Calculated properties

monoclinic Ga2O3, N dopant on an O site, charge 0, at a 3-fold site of O, Cs symmetry, atom: the defect's N, with 3 Ga as neighbours by RPBE at r²SCAN's lattice → Einstein frequency along the stiffest axis (all other atoms fixed) 694 cm-1
4H-SiC in P6_3mc, pair made of a Sc dopant on a Si site and a Si-on-C antisite defect, 4H polytype, charge +3, Cs symmetry, atom: the defect's Si, with 4 C, 1 Sc and 3 Si as neighbours by r2SCAN → Einstein frequency along the stiffest axis (all other atoms fixed) 569 cm-1, second-highest vibrational wavenumber from the single-atom partial Hessian (all other atoms frozen) 532 cm-1, Einstein-oscillator wavenumber ν̃_E for one atom vibrating along its axis of smallest force constant in an otherwise rigid lattice 479 cm-1
wurtzite GaN, pair made of a F dopant on a N site and a Sc dopant on a Ga site, charge +2, Cs symmetry, atom: the defect's F, with 1 Sc and 3 Ga as neighbours by r2SCAN → Einstein frequency along the stiffest axis (all other atoms fixed) 366 cm-1, second-highest vibrational wavenumber from the single-atom partial Hessian (all other atoms frozen) 233 cm-1, Einstein-oscillator wavenumber ν̃_E for one atom vibrating along its axis of smallest force constant in an otherwise rigid lattice 219 cm-1
BN in F-43m, N on B's site, charge +1, C3v symmetry, atom: the defect's N, with 3 N as neighbours by RPBE at r²SCAN's lattice → Einstein frequency along the stiffest axis (all other atoms fixed) 830 cm-1